Cu self-diffusion along the Σ9 (111)/(-1-15)[1-10] asymmetric tilt grain boundary in fcc Cu
functional: r²SCAN
remark: this method missed its lab check; may depend on the cell's width
activation energy in the easiest direction minus the bulk value: -0.93 eV